Computed values

MoSi2 in I4/mmm, Pd_Si defect | DFT-PBEsol (remark: not checked against measurements) | formation energy relative to the most stable Pd site in the extreme Mo-rich limit, where a native defect has zero formation energy: 0.00 eV | formation energy relative to the most stable Pd site in the extreme Si-rich limit, where a native defect has zero formation energy: 4.99 eV | defect formation energy relative to the lowest-energy Pd site, with chemical potentials halfway between their extremes: 0.68 eV